We ran r²SCAN on an In atom (bonded to 5 O; 3.64 Å from the defect) at an O vacancy holding two H (charge 0; as two H on metals; the missing O was bonded to 4 Zn; nearest metals Zn at 1.7 Å, Zn at 2.0 Å, Zn at 2.5 Å, Zn at 3.1 Å and Zn at 3.4 Å) in amorphous In-Zn oxide (In:Zn = 1:3) (remark: such values missed their lab check, which had only other elements; a learned potential made the glass; includes a lasting rearrangement of the glass) and found that its ¹¹⁵In C_Q is -114 MHz and its EFG asymmetry parameter η is 0.03.
We ran PBEsol on r²SCAN geometries on the recoil ejection of I from the surface of H-terminated Si(111) (initially one H per surface Si) with 0.9 H atoms per nm² replaced by I (I recoil perpendicular to and away from the surface, outermost site, 1 I–Si surface bond, cell area 1.15 nm², 0 K) (remark: the same calculation in r2SCAN missed its lab check on differences between elements' cohesive energies) and found that its energy required to fully detach neutral I without re-optimisation of any atomic positions is 3.34 eV.
When an O atom (bonded to 3 In and 1 Ga at 1.88 to 2.47 Å) in a-In–Ga–Zn–O with cation ratio In:Ga:Zn = 4:1:1 (pristine structure from quench run 5) is calculated with HSE06 on r²SCAN geometries (remark: such values missed their lab check; a learned potential made the glass), the C_Q(¹⁷O) is 2.66 MHz.
When the elementary step CH2C(O)CHC(O)O* + O* → CHC(O)CHC(O)O* + OH* on Rh(100) is calculated with harmonic transition-state theory on r²SCAN+rVV10//rev-vdW-DF2 (remark: the same calculation in rev-vdW-DF2 missed its lab check on barriers), the log10 of the forward rate coefficient in s⁻¹ per surface site at 200 °C, for unit coverages of the reactants is -1.6, the log10 of the forward rate coefficient in s⁻¹ per surface site at 300 °C, for unit coverages of the reactants is 0.9, the log10 of the forward rate coefficient in s⁻¹ per surface site at 400 °C, for unit coverages of the reactants is 2.6 and the log10 of the reverse reaction rate per site in s⁻¹ at unit coverages and 300 °C is 3.4.